Simulation summary

crystal, case, method, remark, initial-state Ga 1s core-level binding energy shift relative to the Ga average in the defect-free film [eV], defect-induced initial-state shift in the Ga 1s binding energy of the same atom [eV]
a-InGaZnO4, "Ga atom (bonded to 4 O; 3.97 Å from the defect) at an O vacancy (charge 0; the missing O was bonded to 2 In and 1 Ga; nearest metals In at 1.9 Å, In at 1.9 Å, Ga at 3.0 Å, In at 3.1 Å and Ga at 3.5 Å)", r2SCAN, not checked against measurements; a learned potential made the glass; with the core hole its sign may differ, -0.58, -0.45